DFT results

Crystal  Case  Method  Remark  Silicon 2p3/2 ionisation energy referred to the adsorbate-free surface's vacuum level after calibration against a single measured line [eV]  ΔBE(Si 2p3/2) vs. the substrate peak [eV]  Si 2p3/2 CLS in the initial-state approximation, relative to the substrate peak [eV]  ΔBE_final(Si 2p3/2) vs. substrate peak [eV]
Si(100)-(2×1):H with H–Si–Si–H dimers  surface Si atom (bonded to 3 Si, and to Si of the adsorbate; level with the adsorbate-free surface's top heavy atom) beside the adsorbed product of the step Si-H* + SiPh(OMe)3 → Si-SiPh(OMe)2* + MeOH, θ = 0.85 nm⁻²  r2SCAN ΔSCF on r2SCAN+rVV10 geometries  its lab check passed, but had no case like this; the product may have lower forms  103.79  -0.06  -0.18  0.12